monoclinic O$_6$ScSi$_2$ in C2/m, monoclinic was studied in r2SCAN, where its magnetization M equals 0.00 μB/atom.